Ti6GeSb [C2/m], 2 + 2 superlattice
functional: r2SCAN
mean nearest-neighbour (NN) distance of antimony for a coordination number of 12: 2.902 Å
mean nearest-neighbour (NN) distance of germanium for a coordination number of 12: 2.856 Å